{"formula": "AlN", "sg": "Fm-3m, no. 225", "xc": "N12", "energy relative to the wurtzite structure [meV/atom]": 106.5}